First-principles data

MnP-type NiSi polycrystalline interconnect with a 0.5 nm dielectric liner, trench AR 2, 295 K, non-specular walls, grains one line-width long / PBEsol + a Boltzmann-Landauer line model (remark: not checked against measurements; some of the line model's inputs missed their lab checks; the grain boundaries' resistance may not be converged; the grain boundaries' resistance may depend on the cell) / R/L at 8 nm trench width: 4700 Ω/μm / R/L at 10 nm trench width: 2370 Ω/μm / R/L at 15 nm trench width: 721 Ω/μm / R/L at 20 nm trench width: 322 Ω/μm / R/L at 50 nm trench width: 29.8 Ω/μm
polycrystalline bcc Mo interconnect line with a 1 nm nonconducting liner, trench twice as deep as wide, 295 K, diffuse walls, grain length three times the conductor's width / PBEsol + a Boltzmann-Landauer line model (remark: not checked against measurements; some of the line model's inputs missed their lab checks; the grain boundaries' resistance may not be converged) / R/L at 12 nm trench width: 535 Ω/μm
polycrystalline θ-CuAl2 interconnect line with a 1 nm nonconducting liner, trench twice as deep as wide, 295 K, diffuse walls, grain length three times the conductor's width / r2SCAN + a Boltzmann-Landauer line model (remark: not checked against measurements; some of the line model's inputs missed their lab checks; the grain boundaries' resistance may not be converged) / R/L at 12 nm trench width: 609 Ω/μm
polycrystalline CsCl-type IrAl interconnect line with no liner, trench AR 2, 295 K, non-specular walls, grains one line-width long / PBEsol + a Boltzmann-Landauer line model (remark: not checked against measurements; some of the line model's inputs missed their lab checks; the grain boundaries' resistance may not be converged) / R/L at 8 nm trench width: 9490 Ω/μm / R/L at 10 nm trench width: 4920 Ω/μm / R/L at 15 nm trench width: 1500 Ω/μm / R/L at 20 nm trench width: 646 Ω/μm / R/L at 50 nm trench width: 46.1 Ω/μm
polycrystalline fluorite NiSi2 interconnect line with a 1 nm nonconducting liner, trench twice as deep as wide, 295 K, diffuse walls, no grain boundaries / PBEsol + a Boltzmann-Landauer line model (remark: not checked against measurements; some of the line model's inputs missed their lab checks) / R/L at 12 nm trench width: 883 Ω/μm
CsCl-type RhAl polycrystalline interconnect with a 0.5 nm dielectric liner, trench AR 2, 295 K, non-specular walls, grains one line-width long / PBEsol + a Boltzmann-Landauer line model (remark: not checked against measurements; some of the line model's inputs missed their lab checks; the grain boundaries' resistance may not be converged) / R/L at 8 nm trench width: 7330 Ω/μm / R/L at 10 nm trench width: 3600 Ω/μm / R/L at 15 nm trench width: 1030 Ω/μm / R/L at 20 nm trench width: 435 Ω/μm / R/L at 50 nm trench width: 31.6 Ω/μm
polycrystalline face-centred cubic Rh wire with a 0.5-nm nonconductive liner, trench AR 2, 295 K, non-specular walls, grains one line-width long / r2SCAN + a Boltzmann-Landauer line model (remark: not checked against measurements; some of the line model's inputs missed their lab checks; the functionals differ widely on the bulk resistivity) / R/L at 8 nm trench width: 1260 Ω/μm / R/L at 10 nm trench width: 662 Ω/μm / R/L at 15 nm trench width: 219 Ω/μm / R/L at 20 nm trench width: 104 Ω/μm / R/L at 50 nm trench width: 11.8 Ω/μm
polycrystalline C11b WSi2 interconnect line with a 1 nm nonconducting liner, trench AR 2, 295 K, non-specular walls, grains one line-width long / LAK + a Boltzmann-Landauer line model (remark: not checked against measurements; some of the line model's inputs missed their lab checks; the grain boundaries' resistance may depend on the cell; the grain boundaries' resistance may not be converged; another form of a grain boundary would change it) / R/L at 8 nm trench width: 42900 Ω/μm / R/L at 10 nm trench width: 19300 Ω/μm / R/L at 15 nm trench width: 4920 Ω/μm / R/L at 20 nm trench width: 1950 Ω/μm / R/L at 50 nm trench width: 122 Ω/μm / R/L at 12 nm trench width: 10300 Ω/μm
polycrystalline face-centred cubic Ag wire with a 0.5-nm nonconductive liner, trench AR 2, 295 K, non-specular walls, grains one line-width long / PBEsol + a Boltzmann-Landauer line model (remark: not checked against measurements; some of the line model's inputs missed their lab checks; the grain boundaries' resistance may not be converged; the grain boundaries' resistance may depend on the cell) / R/L at 8 nm trench width: 1160 Ω/μm / R/L at 10 nm trench width: 584 Ω/μm / R/L at 15 nm trench width: 175 Ω/μm / R/L at 20 nm trench width: 76.7 Ω/μm / R/L at 50 nm trench width: 6.53 Ω/μm
polycrystalline L12 Al3Sc interconnect line with a 1 nm nonconducting liner, trench twice as deep as wide, 295 K, diffuse walls, grain length a third of the conductor's width / LAK + a Boltzmann-Landauer line model (remark: not checked against measurements; some of the line model's inputs missed their lab checks; the grain boundaries' resistance may depend on the cell) / R/L at 12 nm trench width: 3120 Ω/μm
polycrystalline face-centred cubic Au wire with a 1-nm nonconductive liner, trench AR 2, 295 K, non-specular walls, grains one line-width long / PBEsol with spin–orbit coupling + a Boltzmann-Landauer line model (remark: not checked against measurements; some of the line model's inputs missed their lab checks; the grain boundaries' resistance may not be converged; the grain boundaries' resistance may depend on the cell) / R/L at 8 nm trench width: 1870 Ω/μm / R/L at 10 nm trench width: 887 Ω/μm / R/L at 15 nm trench width: 251 Ω/μm / R/L at 20 nm trench width: 109 Ω/μm / R/L at 50 nm trench width: 9.60 Ω/μm / R/L at 12 nm trench width: 496 Ω/μm
a polycrystalline CsCl-type RuAl interconnect line with a 1 nm nonconducting liner, trench twice as deep as wide, 295 K, diffuse walls, no grain boundaries / r2SCAN + a Boltzmann-Landauer line model (remark: not checked against measurements; some of the line model's inputs missed their lab checks) / R/L at 12 nm trench width: 462 Ω/μm
a polycrystalline fcc Al interconnect line with a 2 nm nonconducting liner, trench twice as deep as wide, 295 K, diffuse walls, grains as long as the conductor is wide / PBEsol + a Boltzmann-Landauer line model (remark: not checked against measurements; some of the line model's inputs missed their lab checks) / R/L at 10 nm trench width: 1230 Ω/μm / R/L at 15 nm trench width: 276 Ω/μm / R/L at 20 nm trench width: 109 Ω/μm / R/L at 50 nm trench width: 8.44 Ω/μm